According to rev-vdW-DF2, an ordered monolayer of C6H6O (R-OH → RO* + ½ H2, R = phenyl) on clean Al(111) single-crystal surface (4.84 molecules per nm², 2 per cell) has an average number of molecule–surface bonds of 1.5 per molecule and an average adsorbate–substrate bond length d(O–Al) of 1.87 Å.